Within GGA-PBEsol, a (001) film of ScTiSi (about 7 Å thick (on the ordered crystal's own axes)) is found to have an a-axis length of 3.837 Å, a ⟨d<sub>NN</sub>⟩ of 2.711 Å and a thickness d from the bottommost to the topmost atom of 4.832 Å. A S<sub>N</sub> center (site 1 of 5) in InAl<sub>5</sub>N<sub>5</sub>As (P3m1, no. 156) (1 in 15) was studied in r²SCAN, where its a-axis length equals 3.341 Å, its c equals 16.45 Å, its mean distance between the dopant and its 4 nearest neighbours equals 2.354 Å and its relative change in mean atomic volume equals 3.496 %. Within r²SCAN, Sb substituting for Os in BaOsO3 (Pm-3m) (1 in 7) is found to have an a-axis length of 4.077 Å, a mean distance between the dopant and its 6 nearest neighbours of 2.171 Å and a relative change in mean atomic volume of 3.733 %. Within r²SCAN, Ga substituting for Co in MnRhCoGe (F-43m) (25% Ga) is found to have an a-axis length of 5.966 Å, a mean distance between the dopant and its 8 nearest neighbours of 2.643 Å and a relative change in mean atomic volume of 3.738 %. CaAg<sub>2</sub>Se<sub>2</sub> (P-3m1, no. 164) was studied in HSE, where its a-axis length equals 4.362 Å, its c equals 7.087 Å, its ρ equals 5.883 g/cm3, its ⟨d<sub>NN</sub>⟩ equals 2.795 Å and its shortest interatomic distance equals 2.747 Å. Sr<sub>2</sub>CuSi (R3m, no. 160) was studied in r²SCAN, where its a-axis length equals 4.221 Å and its c equals 24.64 Å. Sn substituting for Ga (site 3 of 4) in Ga2AlAsSb2 (Pm) (1 in 8) was studied in r²SCAN, where its a-axis length equals 7.422 Å, its length of lattice vector b equals 4.282 Å, its c equals 10.44 Å, its mean distance between the dopant and its 4 nearest neighbours equals 2.752 Å and its relative change in mean atomic volume equals 2.887 %. MgPd<sub>2</sub>Cu (C2/m, no. 12) was studied in GGA-PBEsol, where its a-axis length equals 5.872 Å, its length of lattice vector b equals 5.875 Å and its c equals 7.131 Å. Within r²SCAN, a Zn<sub>Ga</sub> center in BiGaTeO<sub>6</sub> (P312, no. 149) (1 in 6) is found to have an a-axis length of 5.178 Å, a c of 4.967 Å, a mean distance between the dopant and its 6 nearest neighbours of 2.062 Å and a relative change in mean atomic volume of -0.282 %. Within HSE, C substituting for Ge in GeSe2 (I-42d) (1 in 10) is found to have an a-axis length of 5.974 Å, a c of 9.356 Å, a mean distance between the dopant and its 4 nearest neighbours of 1.980 Å and a relative change in mean atomic volume of -2.953 %. Ti<sub>6</sub>GaN (R-3, no. 148) was studied in r²SCAN, where its a-axis length equals 7.782 Å, its c equals 6.947 Å, its ρ equals 5.072 g/cm3, its ⟨d<sub>NN</sub>⟩ equals 2.152 Å and its shortest interatomic distance equals 2.058 Å. Li3TaO4 (P2/c) was studied in GGA-PBEsol, where its a-axis length equals 5.105 Å, its length of lattice vector b equals 6.021 Å and its c equals 5.102 Å. Within GGA-PBEsol, CsTlCl2 (R3m) is found to have an a-axis length of 4.573 Å and a c of 23.73 Å. A Sn<sub>In</sub> center (site 2 of 3) in YSc<sub>3</sub>In<sub>3</sub>N<sub>7</sub> (Cm, no. 8) (1 in 9) was studied in r²SCAN, where its a-axis length equals 14.33 Å, its length of lattice vector b equals 3.282 Å, its c equals 7.966 Å, its mean distance between the dopant and its 6 nearest neighbours equals 2.262 Å and its relative change in mean atomic volume equals -0.188 %. A Cl<sub>Te</sub> center in ordered SnS<sub>0.5</sub>Te<sub>0.5</sub> (Pmc2<sub>1</sub>, no. 26) (1 in 8) was studied in r²SCAN, where its a-axis length equals 4.094 Å, its length of lattice vector b equals 4.914 Å, its c equals 11.78 Å, its mean distance between the dopant and its 6 nearest neighbours equals 3.322 Å and its relative change in mean atomic volume equals -1.249 %. A Lu<sub>In</sub> center in antiperovskite Sc<sub>3</sub>InN (Pm-3m, no. 221) (14.3% Lu) was studied in r²SCAN, where its a-axis length equals 4.495 Å, its mean distance between the dopant and its 12 nearest neighbours equals 3.197 Å and its relative change in mean atomic volume equals 2.148 %.